DFT results

When amorphous indium zinc oxide (In:Zn = 2:1 in atomic ratio) with interstitial oxygen (at a site where it rests at charge 0 as a peroxide ion, with O bonded to In at 2.16 Å, In at 2.36 Å, In at 2.43 Å, In at 2.57 Å, and O bonded to In at 2.20 Å, In at 2.31 Å, Fermi level at the conduction band minimum, against ½O2) is calculated with HISS (remark: a learned potential made the glass; not checked against measurements, and a related check on crystals missed; a single hole may be bound too weakly; one site in one model; a lower form of another sort isn't counted), the E^f (q = -1) is 0.38 eV.
We ran transition-state theory on rev-vdW-DF2//r2SCAN+rVV10 on the reaction Ge-H* + ZrCp(NMe2)3 → Ge-NMe2* + ZrH(C5H5)(NMe2)2 (ligand's swap with surface hydrogen) on Ge(100)-2×1 with both atoms of every dimer capped by a single H (1.28 nm² supercell) (remark: not checked against measurements; a lower path may exist; the products lie above the transition state) and found that its log10[k(100 °C)/s⁻¹], starting from the adsorbed state is -0.8, its log10[k(200 °C)/s⁻¹], starting from the adsorbed state is 1.9, its log10[k(300 °C)/s⁻¹], starting from the adsorbed state is 3.6 and its log10[k(400 °C)/s⁻¹], starting from the adsorbed state is 4.8.
When intact adsorbed Ti(OiPr)4 on hydroxylated monoclinic HfO2(-111), with 2.3 terminal OH and 2.3 bridging OH per nm² (coverage 0.57 per nm²) is calculated with r2SCAN on r2SCAN+rVV10 geometries, the vacuum level with the adsorbate relative to that of the adsorbate-free surface is -0.67 eV.
We ran r2SCAN on an O vacancy near the interface of HfO2/SiO2 on Si(001) (0.9 Å into the amorphous HfO2 from interface 3, the second interface of SiO2 with HfO2, at a site bonded to 2 Hf + 1 Si, Fermi level at the VBM of Si, against O2 molecules) (remark: one site in one model; not checked against measurements) and found that its defect formation energy E_f for q = +1 is 6.71 eV and its defect formation energy E_f for q = 0 is 6.22 eV.
We ran TASK on r2SCAN geometries on Zn2SnO4 (P4122) with 6.25% Mo substitution for Zn (1.5×10²¹ cm⁻³) (neutral dopant in a periodic supercell, site coordinated by 6 O, undoped r2SCAN lattice parameters, without SOC) (remark: not checked against measurements) and found that its doping-induced energy shift of the lowest VBM sublevel, majority spin is -0.456 eV, its spectral weight of the lowest majority-spin VBM-derived level is 10 %, its doping-induced valence-band-edge shift ΔEv for the second-lowest split component (majority spin) is -0.099 eV, its majority-spin spectral weight of the second-lowest level of the split valence band edge is 41 %, its majority-spin doping shift of the third-lowest VBM split level is 0.006 eV and its spectral weight of level 3 (third-lowest in energy) of the split valence band edge, majority spin is 29 %.
We ran r2SCAN on an O atom (bonded to 2 In and 2 Zn; 2.28 Å from the defect) at an O vacancy holding two H (charge 0; as two H on metals; the missing O was bonded to 1 In, 1 Ga and 2 Zn; nearest metals Ga at 1.8 Å, Zn at 2.1 Å, In at 2.4 Å, Zn at 2.6 Å and Ga at 3.3 Å) in a-In–Ga–Zn–O with cation ratio In:Ga:Zn = 1:1:4 (remark: not checked against measurements; a learned potential made the glass; with the core hole its sign may differ) and found that its O 1s BE shift (initial state only) vs. mean O BE of the defect-free film is 0.35 eV and its ΔEB(O 1s, initial state) with respect to the same site in the defect-free cell is -0.17 eV.
When a Ge dangling bond (backed by two Si and one Ge) with added OH near the interface of SiO2 on relaxed Si0.5Ge0.5(001) (d_int = 0.9 Å (in Si0.5Ge0.5, from interface #1)) is calculated with r2SCAN (remark: one site in one model; the site was built around H, so may be tight; a lower structure may be missing; not checked against measurements), the binding energy (positive if bound) relative to a free OH radical, charge 0 before and after is 3.99 eV, the ΔEb (positive if bound) relative to a free OH radical for EF = E_VBM(Si0.5Ge0.5) is 3.99 eV, the OH-radical binding energy, positive if bound, Fermi level at the gap center of Si0.5Ge0.5 is 3.78 eV and the binding energy (positive if bound) relative to a free OH radical, Fermi level at the CBM of Si0.5Ge0.5 is 3.48 eV.
When the gas-phase ligand exchange MoCp(CO)2(NO) + Al(CH3)3 → Mo(CH3)(CO)2(NO) + Al(CH3)2Cp is calculated with transition-state theory with Eckart tunneling on PW6B95-D3(BJ)//ωB97X-D3(BJ) (ωB97X-V for some structures) (remark: not checked against measurements), the log₁₀ of the second-order rate constant (cm³ molecule⁻¹ s⁻¹) in the infinite-pressure limit at 100 °C is -42.1, the log₁₀ of the second-order rate constant (cm³ molecule⁻¹ s⁻¹) in the infinite-pressure limit at 200 °C is -36.5, the log₁₀ of the second-order rate constant (cm³ molecule⁻¹ s⁻¹) in the infinite-pressure limit at 300 °C is -32.8 and the log₁₀ of the second-order rate constant (cm³ molecule⁻¹ s⁻¹) in the infinite-pressure limit at 400 °C is -30.1.
When B on Mg's site next to Na on Mg's site in MgO [Fm-3m] (in its lowest form at each charge) is calculated with DD-r2SCAN (remark: not checked against measurements), the acceptor ionization energy (0/-) is 7.42 eV, the pressure coefficient of the (0/-1) charge transition level with respect to the valence band edge is 3 meV/GPa and the pressure derivative of the (0/-1) level depth below the conduction-band minimum is 61 meV/GPa.
We ran HSE06 on C on O's site with added H near the interface of amorphous SiO2 on amorphous InGaZnO4 (2.5 Å into the amorphous InGaZnO4 from interface 2) (remark: one site in one model; includes a wider rearrangement of the stack; an unsure charge correction; the passivant doesn't stay bonded at the defect; its depth differs with its charge; not checked against measurements) and found that its energy required to remove the H atom to a free neutral atom at fixed defect charge +5 is 4.35 eV.
When an ordered monolayer of the carboxylic acid C11H5F17O2 (R-COOH → RCOO* + ½ H2, R = 1H,1H,2H,2H-perfluorodecyl) on bare WC(0001), ending in W is calculated with BEEF-vdW on rev-vdW-DF2 geometries (remark: this kind of calculation missed its lab check; at one density or more, a carboxylate has bent over, and binds through its carbon too), the surface density that minimises the energy per adsorbed molecule (2.28, 2.73 and 3.42 compared) is 3.42 molecules/nm².
We ran rev-vdW-DF2 with HSE06 band edges on Ce on Al's site in rhombohedral LaAlO3 [R-3c] (with the pure elements as reservoirs) (remark: not converged with the cell's size; not checked against measurements) and found that its defect formation energy at mid-gap is 2.89 eV and its favoured charge state with the Fermi energy at the middle of the band gap is 1 e.
We ran PBEsol ΔSCF on r2SCAN+rVV10 geometries on a surface O atom (bonded to H and 2 Al; donating an H bond to O; 0.2 Å below the adsorbate-free surface's top heavy atom) beside reacted EtOH (split into C2H5O (on Al) and H (on O)) on bare a-Al2O3 surface (surface concentration Γ = 0.90 nm⁻²) (remark: one small patch, and a learned potential made the glass; other products may be lower) and found that its O 1s BE (vs. E_vac of the adsorbate-free surface, one-point calibration to experiment) is 537.59 eV and its O 1s BE shift from the substrate signal is 0.70 eV.
When near-interfacial O_i defect in an a-HfO2/a-Al2O3 stack (a-Al2O3, distance to interface 2 = 0.3 Å, q = 0: bonds to 2 Al + 1 Hf, q = -2: bonds to 2 Al + 1 Hf) is calculated with HSE06 (remark: one site in one model), the spin-only total magnetic moment of the supercell, charge state -1 is 1 Bohr magnetons, the shortest bond length of the O atom, to Al, charge state -1 is 1.841 Å, the net atomic charge on the O atom from IAO population analysis, charge state -1 is -0.82 e and the maximum Hirshfeld spin moment on a single atom (O), charge state -1 is 0.46 Bohr magnetons.
When SiCl4(a) → SiCl3(a) + Cl(a) on Si-terminated t-WSi2(112) predosed to a coverage of 6.4 Br atoms/nm² (supercell area of 1.24 nm²) is calculated with rev-vdW-DF2 (remark: this method missed its lab check on clean surfaces' barriers; the surface itself rearranges; the layer rearranges into a lower form than its reference; the layer has a lower arrangement that the search missed; counts from the reactant's rearranged layer; the top may be too high, as its layer is in a higher form than the reactant's), the forward barrier Ea,fwd, referenced to the adsorbed reactant is 1.80 eV.
When SiH4(ads) on Mo3Si(110) (Si-term., 3.7 N(CH3)2/nm² preadsorbed) (supercell area of 1.35 nm²) is calculated with rev-vdW-DF2 (remark: this method missed its lab check on clean surfaces; the search may have missed a lower arrangement of the layer), the adsorption energy (negative values indicate binding) is -1.03 eV and the adsorption energy difference from the bare surface (positive if weaker) is 0.36 eV.